WCl5 on GaN(0001) terminated by a 3:1 mix of OH and H2O on the top Ga atoms, coverage 0.95 per nm², reacted: split into WOCl4 (with O from the surface, unbound) and Cl (on Ga), 1 W-Cl bond opened | rev-vdW-DF2//r2SCAN+rVV10 (remark: not checked against measurements; the slab has an unscreened polarization field; the surface is metastable, as it has a lower form; other products may be lower) | reactive adsorption energy from the gas (negative if exothermic): -1.98 eV
GaEt3 adsorbed on chlorinated rutile TiO2(110), with 2.6 terminal Cl and 2.6 bridging Cl per nm², coverage 0.87 per nm², reacted: split into GaC4H10 (on Cl) and C2H5 (on O), 1 Ga-C bond opened | rev-vdW-DF2//r2SCAN+rVV10 (remark: not checked against measurements; depends on the slab's thickness; other products may be lower) | reactive adsorption energy from the gas (negative if exothermic): -1.58 eV
SiMe3(OH) adsorbed on bare monoclinic ZrO2(-111), coverage 0.75 per nm², reacted: split into SiC3H9O (on Zr) and H (on O), 1 O-H bond opened | RPBE-D3//r2SCAN+rVV10 (remark: not checked against measurements; other products may be lower) | reactive adsorption energy from the gas (negative if exothermic): -1.77 eV
HBr on β-Si3N4(0001) (6.0 Si-H/nm², 6.0 NH/nm²), coverage 0.67 per nm², reacted: split into Br (unbound) and H (on N), 1 Br-H bond opened | rev-vdW-DF2//r2SCAN+rVV10 (remark: not checked against measurements; other products may be lower) | reactive adsorption energy from the gas (negative if exothermic): -0.63 eV
F2 adsorbed on bare Ni(111), coverage 1.20 per nm², reacted: split into 2 × F (on Ni), 1 F-F bond opened | vdW-DF2 (remark: the same calculation in r2SCAN+rVV10 missed its lab check) | reactive adsorption energy from the gas (negative if exothermic): -6.01 eV
hexafluorobutadiene adsorbed on fluorinated bixbyite Y2O3(111), with 3.1 bridging F per nm², coverage 0.52 per nm², reacted: split into C4F4 (on O and Y) and 2 × F (on Y), 2 C-F bonds opened | ωB97M-V//r2SCAN+rVV10 (remark: not checked against measurements; other products may be lower) | reactive adsorption energy from the gas (negative if exothermic): -3.66 eV